Calculated properties

compound  symmetry  case  theory  result
hexagonal Ni3Ge2  P-6m2  (11-20) slab, 3.9 Å thick film  GGA-PBEsol  mean distance to the nearest neighbour 2.364 Å; distance between the film's outermost nuclei 2.251 Å; shortest distance between two atoms 2.333 Å
In2Te3  R-3m  sheet, 2 layers  PBE+D3(BJ)  mean distance to the nearest neighbour 2.935 Å; height between the outermost atoms 16.27 Å; mean spacing of the layers 9.361 Å
orthorhombic Ag2Sr  Imma  (110) slab, 4.1 Å thick film  GGA-PBE  mean distance to the nearest neighbour 2.925 Å; distance between the film's outermost nuclei 2.991 Å; shortest distance between two atoms 2.803 Å
rhombohedral GeGa2Te4  R3m  nanosheet, 2 ML  rVV10  mean distance to the nearest neighbour 2.833 Å; height between the outermost atoms 24.04 Å; mean spacing of the layers 13.57 Å
orthorhombic CdPb2As2  Cmc21  (100) slab, 6.7 Å thick film  GGA-PBE  mean distance to the nearest neighbour 2.758 Å; distance between the film's outermost nuclei 5.772 Å; shortest distance between two atoms 2.537 Å
bronze-phase titanium dioxide  -  (001) slab, 18.8 Å thick film  GGA-PBEsol  mean distance to the nearest neighbour 1.854 Å; distance between the film's outermost nuclei 17.16 Å; shortest distance between two atoms 1.766 Å
B1 lead sulfide  -  (001) slab, 5.9 Å thick film  r²SCAN  mean distance to the nearest neighbour 2.657 Å; distance between the film's outermost nuclei 2.854 Å; shortest distance between two atoms 2.657 Å
Sb2TaNbS8  -  nanosheet  GGA-PBE  mean distance to the nearest neighbour 2.500 Å; height between the outermost atoms 2.898 Å; lattice constant a 7.259 Å; lattice constant b 13.12 Å; mean distance from Nb to its 6 nearest neighbours 2.495 Å; mean distance from Ta to its 6 nearest neighbours 2.482 Å